DFT results

Compound & Symmetry & System & Theory & Mean-field Curie temperature from linear-response theory [K] & Curie-Weiss temperature from linear response [K] & Width of the magnon spectrum calculated by linear response [meV] & D_sw (linear response) [meV Å²] & expt. \\
\hline
Mn3Co4Ge & I4/mmm & transition: Curie & r2SCAN linear response & 1100 & 986 & 526 & 483 & - \\
Heusler TiCo₂Ge & - & transition: Curie & r2SCAN linear response & 893 & 893 & 1006 & 825 & - \\
Co2MnGe & Fm-3m & transition: Curie & r2SCAN linear response & 1327 & 1122 & 660 & 717 & Co2MnGe (Fm-3m): spin-wave stiffness 380 meV Å² (film, 298 K, Brillouin light scattering) \\